Computed values

r2SCAN+rVV10 predicts that a Mg atom (in C5H5Mg; bonded to 5 C, and to 3 O of the surface) of the adsorbed product of the step O-H* + MgCp2 → O-Mg(C5H5)* + CpH on anatase TiO2(001) hydroxylated to 4.7 terminal OH groups/nm² (adsorbed at a surface density of 0.78 × 10¹⁴ per cm²) (remark: the real surface's full reconstruction is left out; the product may have lower forms) has a length of the shortest magnesium–carbon bond of 2.34 angstrom, a length of the longest magnesium–carbon bond of 2.44 angstrom, a shortest Mg–O_surf bond distance of 1.96 angstrom, a maximum Mg–O bond distance to the substrate of 2.17 angstrom and a height z (z = 0 at the top heavy atom of the adsorbate-free surface) of 0.8 angstrom.